When Al₂AsGa₂P₃ (Pm) (+1.2% biaxial strain parallel to (100)) is calculated with DFT-PBEsol, the frequency of the lowest Γ-point optical mode (negative values denote imaginary frequencies) is 74.64 cm-1.
When an isolated sheet of tin monoxide (strained +2% along both in-plane axes) is calculated with PET-OMAD-S (machine-learned potential), the frequency of the lowest Γ-point optical mode (negative values denote imaginary frequencies) is 106.2 cm-1.
When Al₂BaHfO₆ (R3) is calculated with PET-OMat-S (machine-learned potential), the frequency of the lowest Γ-point optical mode (negative values denote imaginary frequencies) is 150.9 cm-1.
We ran PET-OMat-S (machine-learned potential) on In₄P₃Sb (P3m1) and found that its frequency of the lowest Γ-point optical mode (negative values denote imaginary frequencies) is 31.76 cm-1.